At the DFT (r2SCAN) level, an H atom (of a hydroxyl; nearest O at 0.970 and 2.20 Å; its O has Ga at 1.93 Å (which has 5 O), Ga at 1.93 Å (4 O)) at interstitial H (charge +1; as a hydroxyl; nearest metals Ga at 2.5 Å, Ga at 2.5 Å, Zn at 2.9 Å, In at 3.0 Å and In at 4.0 Å) in amorphous 1:2:1 indium-gallium-zinc oxide (remark: such values missed their lab check, which had only other elements; a learned potential made the glass; includes a lasting rearrangement of the glass) shows a ²H quadrupole coupling C_Q (eQV_zz/h) of 0.282 MHz and an asymmetry parameter of the nuclear quadrupole interaction of 0.09.

According to HSE06 on r2SCAN geometries, an H atom (neighbours Zn at 1.64 Å (which has 3 O), Zn at 1.66 Å (3 O); nearest O at 2.47 and 2.57 Å) at an O vacancy with one H 4.0 Å away (charge -1; as H on metal; the missing O was bonded to 2 Ga and 2 Zn; the metals nearest to the vacant site are Ga at 1.3 Å, Zn at 1.8 Å, Zn at 2.1 Å, Zn at 3.2 Å and Zn at 3.4 Å) in amorphous Ga-Zn oxide (Ga:Zn = 1:1) (remark: such values missed their lab check, which had only other elements; a learned potential made the glass; metals trap two of the electrons) has a ²H quadrupole coupling C_Q (eQV_zz/h) of 0.075 MHz and an asymmetry parameter of the nuclear quadrupole interaction of 0.37.

At the DFT (r2SCAN) level, an H atom (of a hydroxyl; nearest O at 0.996 and 1.68 Å; its O has Ga at 1.93 Å (which has 4 O), In at 2.15 Å (5 O), In at 2.52 Å (6 O)) at an O vacancy holding two H (charge +2; as one H on metal and a hydroxyl; the missing O was bonded to 3 In and 1 Ga; nearest metals In at 2.1 Å, In at 2.2 Å, Ga at 2.4 Å, In at 2.4 Å and Ga at 3.7 Å) in amorphous In-Ga-Zn oxide (In:Ga:Zn = 3:2:1) (remark: such values missed their lab check, which had only other elements; a learned potential made the glass) shows a ²H quadrupole coupling C_Q (eQV_zz/h) of 0.199 MHz and an asymmetry parameter of the nuclear quadrupole interaction of 0.05.

According to LAK on r2SCAN geometries, an H atom (neighbours In at 1.80 Å (which has 4 O), In at 2.17 Å (5 O); nearest O at 2.48 and 2.69 Å) at interstitial H (charge -1; as H on metal; nearest metals In at 1.8 Å, In at 2.2 Å, Zn at 2.4 Å, Ga at 3.1 Å and Ga at 3.3 Å) in non-crystalline InGaZnO4 (remark: such values missed their lab check, which had only other elements; a learned potential made the glass; usually not the lowest form at this charge; includes a lasting rearrangement of the glass) has a ²H quadrupole coupling C_Q (eQV_zz/h) of 0.059 MHz and an asymmetry parameter of the nuclear quadrupole interaction of 0.09.

According to HSE06 on r2SCAN geometries, an H atom (of a hydroxyl; nearest O at 0.993 and 1.74 Å; its O has Zn at 2.07 Å (which has 5 O), In at 2.25 Å (5 O), In at 2.26 Å (4 O)) at interstitial H (charge -1; as a hydroxyl; nearest metals Zn at 2.4 Å, Zn at 2.4 Å, Zn at 2.4 Å, Zn at 2.4 Å and In at 2.5 Å) in non-crystalline In-Zn oxide of metal composition In:Zn = 1:2 (remark: such values missed their lab check, which had only other elements; a learned potential made the glass; it may ionize in a larger cell; metals trap two of the electrons, and in HSE06 such forms are almost never as stable as charge +1) has a ²H quadrupole coupling C_Q (eQV_zz/h) of 0.209 MHz and an asymmetry parameter of the nuclear quadrupole interaction of 0.01.